Simulation summary

When Mg4Cu3In [P4/mmm] is calculated with PBEsol, the compression modulus is 65 GPa.
We ran PBEsol on AgLaCoAl2 [P4/mmm] and found that its compression modulus is 90 GPa.
When ordered Mg0.125Hg0.875S0.125Se0.875 [P3m1] is calculated with PBEsol, the compression modulus is 51 GPa.
We ran PBEsol on ordered GeS0.25Se0.5Te0.25 [Cmmm] and found that its compression modulus is 64 GPa.
We ran PET-OMAD-S (machine-learned potential) on Ta2Nb2VN5 [P3m1] and found that its compression modulus is 310 GPa.
When EuAgSF [P4/nmm] is calculated with PBEsol, the compression modulus is 74 GPa.
We ran PBEsol on NaBaHgBi [F-43m] and found that its compression modulus is 28 GPa.
We ran PET-MAD-S 1.6 (machine-learned potential) on Au3VTe4 [P-43m] and found that its compression modulus is 33 GPa.